DFT results

| Formula | Symmetry | Functional | Remark | ΔH<sub>f</sub> [eV per atom] |
|---|---|---|---|---|
| LiTiRhSn | F-43m, #216 | optPBE-vdW | - | -0.6 |
| LaMoO<sub>4</sub> | I4<sub>1</sub>/amd, #141 | GGA-PBEsol | - | -2.6 |
| In<sub>4</sub>Al<sub>2</sub>N<sub>3</sub>As<sub>3</sub> | P3m1, #156 | PET-MAD-S 1.6 (machine-learned potential) | - | -0.1 |
| Cr<sub>2</sub>TaHfC<sub>4</sub> | P2/m, #10 | vdW-DF2 | not the ground state; doubtful: it includes the strain energy of another functional's geometry | -0.3 |
| CdZn<sub>4</sub>Se<sub>3</sub>Te<sub>2</sub> | Cm, #8 | BEEF-vdW | - | -0.6 |
| In<sub>2</sub>SeS | P2<sub>1</sub>/m, #11 | rev-vdW-DF2 | - | -0.5 |
| LuCo<sub>2</sub>Ga<sub>2</sub> | I4/mmm, #139 | HSE | doubtful: it includes the strain energy of another functional's geometry | -0.2 |
| Cu<sub>2</sub>MgCl<sub>4</sub> | I-42m, #121 | r²SCAN | - | -1.2 |
| BeCd<sub>2</sub>HgS<sub>4</sub> | I-42m, #121 | HSE | - | -0.7 |
| Pd<sub>7</sub>Ge<sub>4</sub> | Imm2, #44 | GGA-PBEsol | - | -0.5 |
| ScInGaCoO<sub>6</sub> | R3, #146 | mBEEF | doubtful: it includes the strain energy of another functional's geometry | -2.2 |
| Au<sub>4</sub>Ag | I4/m, #87 | SOGGA | - | 0.0 |